First-principles data

| Crystal | Symmetry | Theory | Result |
|---|---|---|---|
| LiMg4Os2H13 | #194 | r²SCAN shifted to the HSE06 gap | refractive index at 589 nm (across c) 2.13; refractive index at 589 nm (along c) 2.08 |
| Tl3Fe2S4 | #62 | r²SCAN shifted to the HSE06 gap | refractive index at 589 nm (along a) 3.04; refractive index at 589 nm (along b) 3.47; refractive index at 589 nm (along c) 3.10 |
| C2H2K2N8O5 | #52 | r²SCAN+rVV10 shifted to the HSE06 gap | refractive index at 589 nm (along a) 1.92; refractive index at 589 nm (along b) 1.94; refractive index at 589 nm (along c) 2.06 |
| RbKSiSe3 | #12 | r²SCAN+rVV10 shifted to the HSE06 gap | refractive index at 589 nm (along b) 2.03; refractive index at 589 nm (at 6° from a) 2.15; refractive index at 589 nm (nearly perpendicular to the ab plane) 2.16 |
| Li2Ni3GaO8 | #12 | r²SCAN+U shifted to the HSE06 gap | refractive index at 589 nm (at 21° from a) 2.55; refractive index at 589 nm (at 55° from c) 2.75; refractive index at 589 nm (along b) 2.79 |
| Ga2MoO6 | #136 | r²SCAN shifted to the HSE06 gap | refractive index at 589 nm (across c) 2.50; refractive index at 589 nm (along c) 2.65 |
| Na5PuO6 | #12 | r²SCAN shifted to the HSE06 gap | refractive index at 589 nm (at 24° from a) 2.02; refractive index at 589 nm (along b) 2.03; refractive index at 589 nm (at 44° from c) 2.04 |
| TaO2(OH) | #1 | r²SCAN shifted to the HSE06 gap | refractive index at 589 nm (at 55° from a) 2.02; refractive index at 589 nm (at 17° from c) 2.08; refractive index at 589 nm (at 31° from b) 2.13 |
| Sr2Sb2O7 | Imma | r²SCAN shifted to the HSE06 gap | refractive index at 589 nm (along a) 1.90; refractive index at 589 nm (along b) 1.89; refractive index at 589 nm (along c) 1.91 |
| NaMgIrH4 | P21/m | r²SCAN shifted to the HSE06 gap | refractive index at 589 nm (at 37° from c) 2.18; refractive index at 589 nm (at 25° from a) 2.71; refractive index at 589 nm (along b) 2.83 |
| Ca2ZnGe2O7 | P-421m | r²SCAN shifted to the HSE06 gap | refractive index at 589 nm (across c) 1.74; refractive index at 589 nm (along c) 1.79 |
| Tl2GaF5 | #63 | r²SCAN shifted to the HSE06 gap | refractive index at 589 nm (along a) 1.70; refractive index at 589 nm (along b) 1.70; refractive index at 589 nm (along c) 1.73 |
| LiMnAs | #129 | r²SCAN shifted to the HSE06 gap | refractive index at 589 nm (across c) 3.62; refractive index at 589 nm (along c) 3.23 |
| InHfSbO6 | #163 | r²SCAN shifted to the HSE06 gap | refractive index at 589 nm (across c) 2.05; refractive index at 589 nm (along c) 1.94 |
| Rb2PoI6 | #87 | r²SCAN shifted to the HSE06 gap+SOC | refractive index at 589 nm (across c) 3.47; refractive index at 589 nm (along c) 3.49 |
| CaIn2Te4 | #66 | r²SCAN+rVV10 shifted to the HSE06 gap | refractive index at 589 nm (along a) 3.99; refractive index at 589 nm (along b) 3.52; refractive index at 589 nm (along c) 3.41 |
| Cs2SrSnO4 | #82 | r²SCAN shifted to the HSE06 gap | refractive index at 589 nm (across c) 1.77; refractive index at 589 nm (along c) 1.74 |
| AcOF | #166 | r²SCAN shifted to the HSE06 gap | refractive index at 589 nm (across c) 1.81; refractive index at 589 nm (along c) 1.80 |
| Y3RuO7 | Amm2 | r²SCAN shifted to the HSE06 gap | refractive index at 589 nm (along a) 2.44; refractive index at 589 nm (along b) 2.41; refractive index at 589 nm (along c) 2.39 |
| Cs2MgTe2 | #72 | r²SCAN+rVV10 shifted to the HSE06 gap | refractive index at 589 nm (along a) 2.16; refractive index at 589 nm (along b) 2.17; refractive index at 589 nm (along c) 2.22 |
| InNpO4 | #65 | r²SCAN shifted to the HSE06 gap | refractive index at 589 nm (along a) 2.21; refractive index at 589 nm (along b) 1.96; refractive index at 589 nm (along c) 2.50 |
| CuCoO3 | R-3 | r²SCAN+U shifted to the HSE06 gap | refractive index at 589 nm (across c) 4.08; refractive index at 589 nm (along c) 4.29 |
| Ca2AgP | #11 | r²SCAN shifted to the HSE06 gap | refractive index at 589 nm (nearly perpendicular to the bc plane) 2.74; refractive index at 589 nm (at 3° from c) 2.79; refractive index at 589 nm (along b) 4.49 |
| PbP7 | #14 | r²SCAN shifted to the HSE06 gap | refractive index at 589 nm (at 26° from a) 3.98; refractive index at 589 nm (at 59° from c) 4.35; refractive index at 589 nm (along b) 4.52 |
| Rb3ScV2O8 | #164 | r²SCAN shifted to the HSE06 gap | refractive index at 589 nm (across c) 1.90; refractive index at 589 nm (along c) 1.94 |
| C6H16Cl4N2O4Pd | #2 | r²SCAN+rVV10 shifted to the HSE06 gap | refractive index at 589 nm (at 37° from c) 1.57; refractive index at 589 nm (at 44° from a) 1.74; refractive index at 589 nm (at 41° from b) 1.77 |
| ScGa2AlS6 | #15 | r²SCAN shifted to the HSE06 gap | refractive index at 589 nm (at 4° from a) 2.60; refractive index at 589 nm (along b) 2.63; refractive index at 589 nm (nearly perpendicular to the ab plane) 2.64 |
| Bi2O2ICl | #99 | r²SCAN+rVV10 shifted to the HSE06 gap | refractive index at 589 nm (across c) 2.72; refractive index at 589 nm (along c) 2.50 |
| Ge2Sb2Se5 | P-3m1 | r²SCAN+rVV10 shifted to the HSE06 gap | refractive index at 589 nm (across c) 5.11; refractive index at 589 nm (along c) 6.85 |
| BaNiF5 | #19 | r²SCAN+U shifted to the HSE06 gap | refractive index at 589 nm (along a) 1.73; refractive index at 589 nm (along b) 1.68; refractive index at 589 nm (along c) 1.74 |
| Eu3Ir2H12 | #164 | r²SCAN shifted to the HSE06 gap | refractive index at 589 nm (across c) 2.72; refractive index at 589 nm (along c) 2.96 |
| LaAuTeS | #57 | r²SCAN+rVV10 shifted to the HSE06 gap | refractive index at 589 nm (along a) 3.86; refractive index at 589 nm (along b) 4.03; refractive index at 589 nm (along c) 4.48 |